First-principles data

wurtzite aluminium nitride (space group P6$_{3}$mc), C$_{N}$-Zn$_{Al}$ complex | HSE (remark: C_N–Zn_Al(+3) has rearranged away from the named sites) | total spin moment for q = +3 1 Bohr magnetons
monoclinic hafnium(IV) oxide (space group P2$_{1}$/c), Mg$_{Hf}$-Y$_{Hf}$ complex | HSE (remark: the host may rearrange around Mg_Hf–Y_Hf(+1)) | total spin moment for q = +1 2 Bohr magnetons
alpha-aluminum(III) oxide (space group R$\bar{3}$c), F$_{O}$-Hf$_{Al}$ complex | HSE | total spin moment for q = +2 0 Bohr magnetons | total spin moment for q = +1 1 Bohr magnetons | total spin moment for q = 0 0 Bohr magnetons | total spin moment for q = -1 1 Bohr magnetons | total spin moment for q = -2 0 Bohr magnetons
wurtzite BeO (space group P63mc), B on Be's site | HSE (remark: B_Be(-4) can rearrange into a lower defect; B_Be(-4) may not be converged) | total spin moment for q = -4 1 Bohr magnetons
2H-moly disulfide (space group P6$_{3}$/mmc), F$_{S}$-Nb$_{Mo}$ complex | HSE | total spin moment for q = 0 0 Bohr magnetons | total spin moment for q = -1 1 Bohr magnetons
monoclinic hafnium zirconate (HfZrO$_{4}$) (space group Pc), Sc$_{Hf}$-Ti$_{Hf}$ complex, compositionally ordered alloy | HSE (remark: the host may rearrange around Sc_Hf–Ti_Hf(+2); another spin is within 0.1 eV) | total spin moment for q = +2 3 Bohr magnetons
hexagonal gallium mononitride, In$_{Ga}$-Li$_{i}$ complex | HSE | total spin moment for q = +1 0 Bohr magnetons
3C-carborundum (space group F$\bar{4}$3m), B$_{Si}$-N$_{C}$ complex | HSE | total spin moment for q = 0 0 Bohr magnetons
wurtzite zinc monoxide, Si$_{Zn}$-V$_{Zn}$ complex | HSE | total spin moment for q = +2 2 Bohr magnetons | total spin moment for q = +1 1 Bohr magnetons | total spin moment for q = 0 0 Bohr magnetons
beta-gallium sesquioxide, F$_{O}$ defect | HSE | total spin moment for q = +1 0 Bohr magnetons
monoclinic ZrO2 (space group P21/c), Al on Zr's site next to Ca on Zr's site | HSE (remark: the host may rearrange around Al_Zr–Ca_Zr(0)) | total spin moment for q = 0 1 Bohr magnetons
HfSiO4 (space group I41/amd), Hf vacancy | HSE (remark: v_Hf(-4) may not be converged) | total spin moment for q = -4 0 Bohr magnetons
rutile titanium(IV) oxide (space group P4$_{2}$/mnm), Nb$_{Ti}$-V$_{Ti}$ complex | HSE (remark: sensitive to the host's soft mode; the host may rearrange around Nb_Ti–v_Ti(+1)) | total spin moment for q = +1 2 Bohr magnetons
diamond cubic elemental silicon (space group Fd$\bar{3}$m), Al$_{Si}$-S$_{Si}$ complex | HSE | total spin moment for q = +1 0 Bohr magnetons | total spin moment for q = 0 1 Bohr magnetons
zinc-blende GaAs (space group F-43m), N on As's site next to interstitial Li | HSE (remark: the host may rearrange around N_As–Li_i(-1)) | total spin moment for q = -1 0 Bohr magnetons
α-germanium, As$_{Ge}$-O$_{i}$ complex | HSE | total spin moment for q = +1 0 Bohr magnetons